Simulation summary

Re at the Σ19 symmetric tilt grain boundary of bcc Mo with boundary plane (116) and tilt axis [1-10], solute on the Mo site 2.6 Å away from the interface plane, boundary area of 0.61 nm² per solute atom; r2SCAN (remark: this method missed its lab check); solute segregation energy, referenced to a substitutional site in bulk Mo (negative values favour segregation): -0.16 eV